{"formula": "gaseous TiCpBr3⁺", "case": "doublet, cation of: tribromo(cyclopentadienyl)titanium", "xc": "ωB97X-D3(BJ)", "smallest Br–Ti–Cp(centroid) angle [deg]": 119, "widest angle at titanium between bromine and a cyclopentadienyl ring centroid [deg]": 120}